{"compound": "titanium cluster containing 6 atoms on alpha-cristobalite SiO2(101), single silanol density 4.9 per nm²", "method": "r²SCAN+rVV10", "remark": "this method missed its lab check; reactions weren't searched for, so a lower one may exist", "energy of a form that breaks surface bonds, relative to the lowest intact form [eV]": -6.72}